Simulation summary

[a collision-limit estimate on PBE0-D3(BJ)] gas-phase reaction Y(NiPr2)3 → Y(NiPr2)2 + NiPr2 (remark: not checked against measurements): upper limit of log10 k∞ (k∞ in s⁻¹) at 200 °C = -18.6, upper limit of log10 k∞ (k∞ in s⁻¹) at 300 °C = -11.6, upper limit of log10 k∞ (k∞ in s⁻¹) at 400 °C = -6.8
[r2SCAN+rVV10] substrate-free Hf0.5Zr0.5O2 film with a thickness of 7 cation layers, cut parallel to the (101) plane of the polar Pca21 crystal, polar axis c, Hf and Zr in alternate planes, bare (remark: not checked against measurements; includes the effect of the field from its faces' net charge): slab energy in excess of the bulk crystal divided by the total area of both surfaces = 2.183 J m⁻², E − E(bulk monoclinic P21/c) = 755.2 meV per cation
[PBEsol] polar orthorhombic (Pca21) Hf0.5Zr0.5O2 with Al on 6.25% of the cation sites, Ge on 3.12% of the cation sites and compensating vacancies on 1.56% of the O sites, stress-free, one quasi-random Zr15Hf14Al2GeO63 cell, single domain, axis 1 the long one and 3 along the polarization as counted from fluorite (remark: not checked against measurements): effective d33,f of a film clamped by its substrate, along c = -4.45 pm/V
[r2SCAN-D4//ωB97X-D3(BJ)] gas-phase dissociation EtSH → CH2SH + CH3, parent molecule: ethanethiol (remark: not checked against measurements): bond cleavage energy at 0 K = 3.17 eV
[ωB97M-V/SMD//B3LYP-D4] the first transition state in the aqueous cleavage of the Si-N bond of Si(OH)3-N(SiH3)2 (a cluster model of silicon nitride) by water (helped by ethylenediamine), 3 further explicit waters, etchant at 1 mol/L, associative path; at this point: Si-O forms and H transfer: Si–N(leaving group) Wiberg bond index = 0.71, intrinsic atomic orbital partial charge on the central silicon atom = 1.82 e, IAO charge q(N) of the leaving atom = -1.33 e, Wiberg bond order (WBO) of the forming silicon–oxygen bond = 0.30
[rev-vdW-DF2//r2SCAN+rVV10] EtOH adsorbed on bare GaN(10-10), coverage 1.01 per nm², reacted: split into C2H5O (on Ga) and H (on N), 1 O-H bond opened (remark: not checked against measurements; other products may be lower): reactive adsorption energy E_ads vs. gas-phase adsorbate (more negative = stronger binding) = -2.28 eV
[BEEF-vdW on rescaled rev-vdW-DF2 geometries] Ge in place of one Mo atom 1.4 Å below the Mo(100) surface (remark: the same calculation in rev-vdW-DF2 missed its lab check on pure metals; run without spin, though it may be magnetic): substitutional formation energy E_form (Ge supplied by solid germanium, Mo removed to solid molybdenum) = 0.43 eV, energy of the impurity at this site relative to the same kind of site 4.6 Å deep (negative means more stable here) = -0.01 eV
[RPBE] isolated Mo adatom on Nb(110) (remark: the same calculation in r2SCAN+rVV10 missed its lab check on metal adatoms): adatom adsorption energy E_ads (gas-phase atom as zero, negative if bound) = -4.254 eV